Simulation summary

Crystal & Space group & Method & ΔH$_{f}$ [eV per atom] \\
\hline
RuTi$_{16}$Zn$_{15}$O$_{48}$ & R3 & HSEsol & -2.6 \\
CdNi$_{4}$Hf & F$\bar{4}$3m & DFT (r2SCAN) & -0.3 \\
FeMn$_{5}$N$_{2}$ & Cmmm & DFT (r2SCAN) & -0.3 \\
Al$_{3}$In$_{4}$N$_{7}$ & P3 & r²SCAN+rVV10 & -0.8 \\